## C14H18O7 (P2_1, #4)
r2SCAN+rVV10 results
average atomic basin volume of carbon from Bader analysis: 8.6 Å3
average atomic basin volume of hydrogen from Bader analysis: 5.8 Å3
average atomic basin volume of oxygen from Bader analysis: 14.9 Å3

## LaPt2CuAl (I-4m2, #119)
r²SCAN results
bare intraband plasma frequency ħω_p: 5.03 eV
minimum principal-axis bare plasma energy ħω_p,min: 4.27 eV
first (lowest) plasmon energy: 13.16 eV
−Re(ε)/Im(ε) at a wavelength of 633 nm: 0.26
solar absorptance of an opaque sample: 37 %
luminous transmittance T_lum for a 10 nm thin film: 31 %

## RbNaPaS3 (P2_1/m, #11)
r2SCAN+rVV10 results
effective density of states in the valence band at room temperature: 1.1e+21 cm⁻³
valence-band separation Ev1 − Ev2 within the VBM spin channel: 0.00 eV
energy offset to the valence-band maximum of the other spin channel: 2.02 eV

## Ti2Pd2SnGe (Pm, #6)
r²SCAN results
m*_DOS (electrons): 2.5 m_e
effective DOS Nc (T = 300 K): 9.6e+19 cm⁻³
gap to the next-higher conduction band: 0.00 eV
hole mass: 1.2 m_e
hole density-of-states effective mass: 3.6 m_e
effective density of states in the valence band at room temperature: 1.7e+20 cm⁻³

## Mn2Au3Zn (Cmmm, #65)
r²SCAN results
ΔHf: -0.30 eV atom⁻¹

## MgPd2Cu2 (C2/m)
r²SCAN results
absorption cross section per unit volume of a small sphere in water from 400 to 700 nm: 23 μm²/μm³
absorption cross section per unit volume of a small sphere in water from 700 to 1350 nm: 5.6 μm²/μm³

## RbAgZnSe2 (Cmme, #67)
HSE results
computed minimum direct band gap: 2.50 eV
computed Eg^SOC: 2.50 eV

## CaZn2Al2 (I4/mmm)
r²SCAN results
position of the reflectivity dip: 420 nm
dip reflectance: 56 %